{"formula": "orthorhombic PtCeGe", "sg": "#59", "case": "neutral cerium vacancy (V_Ce), Wyckoff position 2a at (0.25, 0.25, 0.2), Ce-rich limit", "xc": "DFT-r2SCAN", "E_f [eV]": 3.81}